Crystal; Symmetry; Case; Method; Result
NbRuSr2O6; Fm-3m, cubic; Fe-on-Ru substitution (Fe_Ru), sublattice concentration 1/4; r2SCAN; "density of states within about 0.4 eV of the Fermi level 0.179 states/eV per atom; spin polarisation near the Fermi level -90.19 %; net spin moment of the cell 8 μB; largest spin moment on one atom 4.062 μB"
Zr2Pd9Cu; P4/mmm; -; LDA; density of states within about 0.4 eV of the Fermi level 0.663 states/eV per atom
Al6PtTb2Si4; R-3m, rhombohedral; -; r2SCAN; "density of states within about 0.4 eV of the Fermi level 0.680 states/eV per atom; spin polarisation near the Fermi level -64.27 %; largest spin moment on one atom 5.751 μB"
ZrGaAl2; I4/mmm; -; v2-sregTM; density of states within about 0.4 eV of the Fermi level 0.327 states/eV per atom